Computed values

* beta-magnesium molybdate (space group C2/m, No. 12), neutral V$_{O}$ center: r2SCANh change of the net moment by a vacancy 0.00 μB
* Lu$_2$Si$_2$O$_7$ (lutetium disilicate) (space group C2/m, No. 12), neutral V$_{O}$ center: r2SCAN change of the net moment by a vacancy 0.00 μB
* Ag$_6$BiO$_8$(CO$_3$) (space group Cc, No. 9), neutral V$_{O}$ center: r2SCAN+rVV10 change of the net moment by a vacancy -1.54 μB
* SrNd$_2$Os$_3$Si$_9$ (space group Fmm2, No. 42), neutral V$_{Nd}$ center: r2SCAN (remark: 4f moments left out) change of the net moment by a vacancy 0.00 μB
* In$_2$Ge$_2$O$_7$ (indium digermanate) (space group Fd$\bar{3}$m, No. 227), neutral V$_{O}$ center: r2SCAN change of the net moment by a vacancy 0.00 μB
* Sr6Ca2As2Te5 (space group R-3m), neutral Te vacancy: r2SCAN+rVV10 change of the net moment by a vacancy 0.00 μB
* Ba$_2$Mg$_2$As$_2$S (space group R$\bar{3}$m, No. 166), neutral V$_{S}$ center: r2SCAN+rVV10 change of the net moment by a vacancy 0.95 μB
* NaSr$_3$AlAs$_2$Se$_2$ (space group P2/m, No. 10), neutral V$_{Se}$ center: r2SCAN+rVV10 change of the net moment by a vacancy 0.00 μB
* α-lithium metagallate, neutral V$_{O}$ center: r2SCAN change of the net moment by a vacancy 0.00 μB
* Hf$_8$CuAu$_3$ (space group P4/mmm, No. 123), neutral V$_{Cu}$ center: r2SCAN change of the net moment by a vacancy 0.00 μB
* Tm$_{11}$Sb$_2$Te$_{20}$ (space group P2/m, No. 10), neutral V$_{Te}$ center: r2SCAN (remark: 4f moments left out) change of the net moment by a vacancy 0.00 μB
* BaZn$_2$(AsO$_4$)$_2$ (space group P2$_1$/c, No. 14), neutral V$_{O}$ center: r2SCAN change of the net moment by a vacancy 0.00 μB
* Lu8Si8O27 (space group P1), neutral Si vacancy: r2SCAN change of the net moment by a vacancy 0.00 μB
* NaBeN (space group P63/mmc), neutral N vacancy: r2SCAN (remark: unsure) change of the net moment by a vacancy 0.00 μB
* Zn$_9$P$_2$Se$_6$ (space group Imm2, No. 44), neutral V$_{Zn}$ center: r2SCAN+rVV10 change of the net moment by a vacancy 0.00 μB
* MgAl$_{28}$O$_{42}$ (space group P3, No. 143), neutral V$_{Al}$ center: r2SCAN change of the net moment by a vacancy 1 μB
* MgBe$_2$Al$_2$N$_4$ (space group P$\bar{3}$m1, No. 164), neutral V$_{N}$ center: r2SCAN change of the net moment by a vacancy 1 μB
* RbY$_2$AsS$_2$ (space group P$\bar{3}$m1, No. 164), neutral V$_{S}$ center: r2SCAN change of the net moment by a vacancy 1.05 μB
* CdInAsTe (space group Pmn21), neutral Cd vacancy: r2SCAN+rVV10 change of the net moment by a vacancy 0.00 μB
* Fe3NiAl4 (space group Pmma), neutral Fe vacancy: r2SCAN change of the net moment by a vacancy 0.96 μB
* TiNb(PO$_4$)$_3$ (titanium niobium phosphate) (space group R3c, No. 161), neutral V$_{O}$ center: HSE06 change of the net moment by a vacancy 0.00 μB
* Y4N3F3 (space group I213), neutral N vacancy: r2SCAN change of the net moment by a vacancy 1 μB
* Sc$_8$Zr$_7$N$_6$ (space group R$\bar{3}$m, No. 166), neutral V$_{N}$ center: r2SCAN change of the net moment by a vacancy 0.00 μB
* Sc2In(AsO4)3 (space group Imma), neutral O vacancy: r2SCAN change of the net moment by a vacancy 0.00 μB